Li4TmY3Te8 (No. 166) by HSE (remark: 4f levels left out) → calculated band gap with spin-orbit coupling 1.30 eV
Sr3Co4Sn4 (I-43m) by r²SCAN → calculated band gap with spin-orbit coupling 0.00 eV
La2BiTe (No. 141) by r²SCAN+rVV10 → calculated band gap with spin-orbit coupling 0.00 eV
AuNbSe2 (No. 194) by HSE → calculated band gap with spin-orbit coupling 0.00 eV
Ni2Pt3Cu4 (C2/m) by r²SCAN → calculated band gap with spin-orbit coupling 0.00 eV
Cs3Pb4F12 (No. 229) by r²SCAN → calculated band gap with spin-orbit coupling 0.00 eV
La2Pt4GaP3 (No. 115) by HSE → calculated band gap with spin-orbit coupling 0.00 eV
Pd4Au5Ga (No. 12) by r²SCAN → calculated band gap with spin-orbit coupling 0.00 eV
YIrSn2 (Cmcm) by r²SCAN → calculated band gap with spin-orbit coupling 0.00 eV
La7YAl8O24 (No. 221) by HSE → calculated band gap with spin-orbit coupling 4.78 eV
NiCo2IrSe8 (No. 10) by r²SCAN → calculated band gap with spin-orbit coupling 0.00 eV
PdPt2Au9 (No. 123) by r²SCAN → calculated band gap with spin-orbit coupling 0.00 eV
HfZr5In6 (No. 71) by r²SCAN → calculated band gap with spin-orbit coupling 0.00 eV
Pd6Au5Sb (No. 71) by HSE → calculated band gap with spin-orbit coupling 0.00 eV
Fe2RhPt6 (No. 12) by r²SCAN → calculated band gap with spin-orbit coupling 0.00 eV
VCoPt14 (No. 123) by r²SCAN → calculated band gap with spin-orbit coupling 0.00 eV
Pd4AuB (No. 15) by r²SCAN → calculated band gap with spin-orbit coupling 0.00 eV
Am6VO12 (R-3) by r²SCAN → calculated band gap with spin-orbit coupling 0.00 eV
Ca2MgPt4Al3 (No. 115) by r²SCAN → calculated band gap with spin-orbit coupling 0.00 eV
Ca2RhPtP2 (No. 26) by r²SCAN → calculated band gap with spin-orbit coupling 0.00 eV
Sc2OsIr (No. 225) by r²SCAN → calculated band gap with spin-orbit coupling 0.00 eV
VMoIr2 (No. 123) by r²SCAN → calculated band gap with spin-orbit coupling 0.00 eV
AgAu4Zn2Al (R-3m) by r²SCAN → calculated band gap with spin-orbit coupling 0.00 eV
Sc3Zr4TaN8 (No. 166) by HSE → calculated band gap with spin-orbit coupling 0.00 eV
W4Ir5Ga (P4/mmm) by r²SCAN → calculated band gap with spin-orbit coupling 0.00 eV
Ca3NpHf2N6 (C2/m) by r²SCAN → calculated band gap with spin-orbit coupling 0.00 eV
Ba3InBi3 (Pnma) by r²SCAN+rVV10 → calculated band gap with spin-orbit coupling 0.14 eV
Mg3PdBi (No. 11) by r²SCAN → calculated band gap with spin-orbit coupling 0.00 eV
TlAmTe2 (No. 166) by r²SCAN+rVV10 → calculated band gap with spin-orbit coupling 0.00 eV
Sb2AsP (No. 160) by HSE → calculated band gap with spin-orbit coupling 0.00 eV
Ta4RhPt3 (No. 12) by r²SCAN → calculated band gap with spin-orbit coupling 0.00 eV
Sc2WFe5B2 (P4/mbm) by r²SCAN → calculated band gap with spin-orbit coupling 0.00 eV